Calculated properties

According to rev-vdW-DF2, solid Re(C5HMe4)O3 (C5HMe4 has SMILES Cc1c(C)c(C)[cH-]c1C) (molecular crystal, space group P21/c) (remark: this method missed its lab check on differences between like compounds; melting and decomposition are ignored; this method overstates metal-organics' vapor pressures, on average over tenfold; this functional's sublimation energies depend on the pseudopotentials) has a log10 of the vapor pressure in Pa (25 °C) of -4.6, a log10 of the vapor pressure in Pa (125 °C) of 0.7, a log10 of the vapor pressure in Pa (175 °C) of 2.4, a log10 of the vapor pressure in Pa (225 °C) of 3.8 and a sublimation temperature at a vapor pressure of 1 Torr of 439 K.
At the RPBE on r2SCAN geometries level, one impact of a neutral 50 eV Ar atom on initially clean buckled-dimer Si(100)-p(2×2) with 13.5 F atoms added per nm² (incident at 30° from the normal, on a line that passes 1.53 Å from F 1.0 Å above the top and 1.74 Å from F 0.9 Å above the top, slab at 0 K, at the moment of the greatest force on the projectile) (remark: not checked against measurements; one trajectory, not a mean) shows a potential energy (relative to the slab at rest and the projectile far away) of 18.72 eV.
According to PBEsol ΔSCF on r2SCAN+rVV10 geometries, a C atom (bonded to H and 2 O, and to Ta of the surface) of intact adsorbed HCOOH on Ta(110) (clean surface) (0.81 nm⁻² coverage) (remark: not checked against measurements) has a core-level C 1s binding-energy shift (relative to C bonded to H and 2 O in gaseous HCOOH, after adding the adsorbate-free surface's work function) of -3.64 eV.
At the TASK on r2SCAN+rVV10 geometries level, a ferroelectric o-phase (Pca21) Hf$_{0.5}$Zr$_{0.5}$O$_2$ (001) layer between two grounded Mo-terminated MoN (0001) contacts (single-domain ordered-alloy film of 8 cation layers, abrupt interfaces, NiAs-type MoN coherently strained to the film, cubic fluorite as the polarization reference) (remark: the same calculation in r2SCAN+rVV10 missed its lab check; the electrode is strained by up to 8.1%; includes any change in the interface's bonding) shows a change in the electron barrier on polarization switching (pointing away from the electrode minus toward it) of -1.02 eV.